First-principles data

Crystal, Space group, Functional, Bulk modulus [GPa]
Cu₃MnNiPd₄, Fmm2, MACE-MPA-0 (machine-learned potential), 150
Fe₃Sn, Fm-3m, DFT (PBEsol), 172